Calculations on Ta substituting for Zr in MgZrAu6 in C2/m (1 in 4) with DFT-r2SCAN yield a ΔE_sub of 2.04 eV.
With DFT-HSE06, we obtain for PdSiS2Se in C2/m, #12 a computed max. energy gap near EF of 2.183 eV and a computed energy of the lowest unoccupied state relative to the highest occupied state of 2.183 eV.
With HISS+SOC, we obtain for the (11-20) surface of ScInSe2 in R3m (5.7 Å film) a conduction band minimum below the vacuum level of 3.45 eV.
With DFT-PBEsol, we obtain for the (10-11) SrOs2O6 surface in P-31m, #162 (6.8 Å thick film) an IP of 4.09 eV.
Calculations on MnGeTe3 in R-3, #148 with rVV10 yield a volume per atom of 28.5 A^3/atom.
Calculations on the Se_Cl defect in Na3InCl6 in R-3, #148 (on 1 of 18 sublattice sites) with DFT-HSE06 yield a ΔE_sub of 2.68 eV.
Calculations on K4BiSb3S4Se4 in Cm with TM (remark: doubtful: it includes the strain energy of another functional's geometry) yield a ΔHf of -0.77 eV/atom.
With HISS, we obtain for the (100) EuCuGa3 surface in I4mm, #107 (6.3 Å thick film) (remark: not the ground state) a magnetic moment of 1.45 μB per atom.
Calculations on the Sb_In (q = 0) defect in In2Al2AsSb3 in P-4m2, #115 (calculated in a cell of 32 atoms) with DFT-HSE06 (remark: doubtful) yield a cell spin magnetic moment of 0.250 μB and a largest local magnetic moment (spin contribution) of 0.038 μB.
With optPBE-vdW, we obtain for Sr6AgMg in Fmmm a density of states N(E) averaged over approximately EF ± 0.4 eV of 1.076 states/eV per atom.
With DFT-PBEsol, we obtain for the (10-10) surface of Mg2Ir3Sb in P-3m1 (11.5 Å film) a surface energy of 1.66 J m⁻².
Calculations on BaSrSb2O7 in Amm2, #38 with DFT-r2SCAN (remark: doubtful: the cell and its end members may not have kept one structure) yield a mixing energy relative to Sr2Sb2O7 and Ba2Sb2O7 in the Cmcm structure of 6.174 meV/atom.
With r2SCAN+rVV10, we obtain for the (001) surface of TiNiAl2 in Cmcm (9.4 Å film) a WF of 4.09 eV.
With PET-OMat-S (machine-learned potential), we obtain for Sc8MnFeAl6 in I4/mmm, #139 a bulk modulus B0 of 82 GPa.
Calculations on Be2SnSiSb2As2 in P1, #1 with PBEsol0 yield a computed band gap of 1.29 eV.
With AM05, we obtain for the Vac_Pd (q = 0) defect in IrPdCuGa in F-43m, #216 (calculated in a cell of 32 atoms) a density of states N(E) averaged over approximately EF ± 0.4 eV of 0.473 states/eV per atom.
With DFT (LDA), we obtain for a two-dimensional crystal of WSSe in Pnnm, #58 (1 layer thick) an IP of 5.72 eV.
Calculations on the (11-20) SrAgP surface in P63/mmc, #194 (4.4 Å thick film) with DFT-HSE06 yield an average nearest-neighbor distance ⟨dNN⟩ of 2.678 angstrom, a vertical distance between the film's topmost and bottommost nuclei of 2.453 angstrom and a smallest interatomic separation of 2.479 angstrom.
With DFT-PBEsol, we obtain for the Cl_Te defect (site 2 of 2) in RhPd3Te6 in R3, #146 (on 1 of 18 sublattice sites) a density of states N(E) averaged over approximately EF ± 0.4 eV of 0.521 states/eV per atom.
With OFR2, we obtain for RhCo2Ni2Al5 in P4/mmm, #123 a computed band gap of 0.00 eV.
With DFT-HSE06, we obtain for the Mn_Ru defect (site 2 of 2) in Mg3RuO6 in R-3, #148 (on 1 of 4 sublattice sites) (remark: doubtful: it includes the strain energy of another functional's geometry) a ΔE_sub of 0.01 eV.
Calculations on Cu2HgGeSTe3 in Cm, #8 with SCAN+rVV10 (remark: doubtful: it includes the strain energy of another functional's geometry) yield a ΔHf of -0.16 eV/atom.
With TM, we obtain for La3AlO in Cmcm, #63 a density of states N(E) averaged over approximately EF ± 0.4 eV of 0.878 states/eV per atom.
With optB88-vdW, we obtain for Mg2RhAu in P4/mmm, #123 a density of states N(E) averaged over approximately EF ± 0.4 eV of 0.289 states/eV per atom.
Calculations on Se substituting for Ga in AgGaTe2 in I-42d (1 in 8) with DFT-HSE06 yield a computed max. energy gap near EF of 0.549 eV, a computed energy of the lowest unoccupied state relative to the highest occupied state of 0.517 eV, a cell spin magnetic moment of 1 μB and a largest local magnetic moment (spin contribution) of 0.325 μB. In experiments on undoped AgGaTe2 (chalcopyrite, I-42d), the band gap is 1.35 eV.
Calculations on the (100) MgLaZn2In surface in I-4m2, #119 (8.8 Å thick film) with MS0 (remark: doubtful) yield a density of states N(E) averaged over approximately EF ± 0.2 eV of 0.593 states/eV per atom.
With HISS, we obtain for the (110) Fe5PtPd4 surface in P4/mmm, #123 (7.6 Å thick film) (remark: doubtful: the run may have ended in a false, metastable or unconverged electronic or spin state) a density of states N(E) averaged over approximately EF ± 0.2 eV of 0.244 states/eV per atom, an electron spin polarization in an energy window around EF of -14.41 % and a largest local magnetic moment (spin contribution) of 3.624 μB.
Calculations on the (11-20) Sc4Ru2PdGa surface in R-3m, #166 (11.4 Å thick film) with DFT-r2SCAN yield a WF of 3.85 eV.
With DFT-r2SCAN, we obtain for Mg substituting for Cd in CdSe in Fm-3m (1 in 27) a computed energy of the lowest unoccupied state relative to the highest occupied state of 0.086 eV.
With DFT-r2SCAN, we obtain for the Vac_Cu (q = 0) defect in Ag3CuI4 in I-42m, #121 (calculated in a cell of 32 atoms) a mean radial shift ⟨Δr⟩ of the defect's first neighbours (negative if inward) of -0.022 angstrom and a maximum host-atom displacement of 0.161 angstrom.
Calculations on the Al_Ni defect in LaRhNiSi2 in I-4m2, #119 (on 1 of 5 sublattice sites) with TM yield a density of states N(E) averaged over approximately EF ± 0.4 eV of 0.698 states/eV per atom.
With DFT-r2SCAN, we obtain for the (11-20) facet of KHS (potassium hydrosulfide) in R3m, #160 (4.9 Å thick film) a conduction band minimum below the vacuum level of 1.41 eV.